Computed values

| crystal | symmetry | system | method | result |
|---|---|---|---|---|
| monoclinic Cd$_{3}$Zn$_{4}$S$_{7}$ | Cm | - | r2SCAN | a 13.05 Å; b lattice parameter 3.933 Å; lattice constant c 12.00 Å |
| orthorhombic CaAu$_{5}$Ga$_{2}$ | Immm | - | LDA | electronic density of states near the Fermi level (within about 0.4 eV) 0.388 states/eV per atom |
| CdHgTe2 | - | (001) film, about 12 Å thick (on the ordered crystal's own axes), with Se for the outermost Te | PBEsol | electron affinity (EA) 4.26 eV |
| monoclinic Sc$_{8}$P$_{3}$S$_{4}$ | C2/m | - | PBEsol | electronic density of states near the Fermi level (within about 0.4 eV) 0.397 states/eV per atom |